Calculated properties

Task: estimate the GGA-PBEsol result for the band of the C-C stretch of CH3 bonded to C (mixed with the N-C stretch of CH3 bonded to N; the higher in wavenumber of 2 such; one mode per cell) at the reacting site before the step (O)2Hf(NEtMe)2* + H2O → (O)2Hf(NEtMe)(OH)* + HNEtMe (earlier: Hf(NEtMe)4 binds at O-H and loses NEtMe as HNEtMe, then the grafted group loses NEtMe as HNEtMe to another O-H) on amorphous SiO₂ with 4.1 OH/nm² (computational cell 1.5 nm² in area) (remark: not checked against measurements; one small patch, and a learned potential made the glass; rough, from few k-points).
Answer: IIR per cell (in-plane, x + y) 77 km/mol